Simulation summary

With PBEsol, we obtain for copper indium diselenide (CuInSe₂) in R3̄m a theoretical density of 7.114 g cm⁻³, an avg. NN distance rNN of 2.650 Å, an a-axis lattice constant of 3.824 Å, a c-axis lattice parameter of 18.60 Å and a mean bond length between the Cu site and its 6 nearest neighbours of 2.599 Å. When CuInSe2 (chalcopyrite, I-42d) is measured, the density is 5.77 g/cm³.
Calculations on hexagonal tantalum diboride with PBEsol yield a theoretical density of 12.39 g cm⁻³, an avg. NN distance rNN of 1.997 Å, an a-axis lattice constant of 3.087 Å, a c-axis lattice parameter of 3.290 Å and a mean bond length between the Ta site and its 12 nearest neighbours of 2.425 Å. In experiments on TaB2 (P6/mmm), the density is 12.5 g/cm³ (given as specific gravity) and a = 3.078 Å (hexagonal).
With r2SCAN, we obtain for the strontium manganese tantalum oxide Sr₂MnTaO₆ in Fm3̄m a theoretical density of 6.720 g cm⁻³, an avg. NN distance rNN of 2.145 Å, an a-axis lattice constant of 7.943 Å and a mean bond length between the Mn site and its 6 nearest neighbours of 1.994 Å.
With r2SCAN, we obtain for IrSbTe in Pmn21 a theoretical density of 10.52 g cm⁻³, an avg. NN distance rNN of 2.637 Å, an a-axis lattice constant of 4.070 Å, a b of 5.319 Å, a c-axis lattice parameter of 6.436 Å and a mean bond length between the Sb site and its 4 nearest neighbours of 2.699 Å. In the lab, IrSbTe (pyrite type, P213) shows a density of 11.2 g/cm³ (298 K, ordered, X-ray density).
With r2SCAN, we obtain for intermetallic BaSrGa₂ in P2/m (P1̄ ordering, 56% unlike pairs) (remark: doubtful: the cells may differ in a second way, such as a distortion that only some of them made, so their differences needn't come from the stated change) a theoretical density of 4.103 g cm⁻³.
Calculations on the calcium zinc sulfide Ca₂ZnS₃ in P3̄m1 with PBEsol yield a theoretical density of 3.350 g cm⁻³, an avg. NN distance rNN of 2.683 Å, an a-axis lattice constant of 3.848 Å, a c-axis lattice parameter of 9.343 Å and a mean bond length between the Zn site and its 6 nearest neighbours of 2.589 Å.
Calculations on Mo4GaC2P in P-6m2 with r2SCAN yield a theoretical density of 8.068 g cm⁻³, an avg. NN distance rNN of 2.253 Å, an a-axis lattice constant of 3.154 Å, a c-axis lattice parameter of 12.15 Å and a mean bond length between the Ga site and its 6 nearest neighbours of 2.801 Å.
With PBEsol, we obtain for CaTeF₆ in C2/m a theoretical density of 2.893 g cm⁻³, an avg. NN distance rNN of 2.118 Å, an a-axis lattice constant of 10.57 Å, a b of 6.141 Å, a c-axis lattice parameter of 6.102 Å and an angle β between the conventional lattice vectors a and c of 125.3 degrees.